HfC (#225), Zn diffusion by exchange with a vacancy, replacing hafnium, with a hafnium-site vacancy as its partner by DFT-r2SCAN -> Bader atomic charge of zinc in the transition-state configuration 0.75 e, Zn magnetic moment at the saddle point 0 Bohr magnetons, defect relaxation volume in the saddle-point configuration 6.2 Å^3, shortest Zn–C separation in the transition-state geometry 2.02 angstrom